{"compound": "reaction Ru(CH2CHCHCH2)(PhEt)* → Ru(cyclo[C(CHCH3)CHCHCHCHCH])(CH2CHCHCH2)* + H* on Ru(0001) precovered with 7.5 NH per nm²", "system": "1.59 nm² cell, PhEt: ethylbenzene", "method": "harmonic transition-state theory on optB88-vdW//rev-vdW-DF2", "remark": "the same calculation in rev-vdW-DF2 missed its lab check on clean surfaces' barriers; the layer has a lower arrangement that the search missed; may be too fast, as any rise to the separated fragments isn't counted", "log10 of the reaction probability per collision from the gas (300 °C, if the layer doesn't block it)": 0.0}